Calculated properties

1. ferroelectric orthorhombic HfO2, F replacing O next to Y replacing Hf, charge +1, spin 1/2, on the O site with 3 Hf at a mean 2.10 Å, about C1 symmetry, nucleus: Hf with 7 O at 2.03 to 2.28 Å, 4.54 Å from the atom with the most spin: r2SCAN on HSE06 geometries (remark: the electron may be partly the host's own; the isotropic part lacks core polarization) ¹⁷⁷Hf isotropic hyperfine parameter a_iso 1.78 MHz, ¹⁷⁷Hf dipolar HFC A_dip (A∥ = A_iso + 2A_dip) 2.02 MHz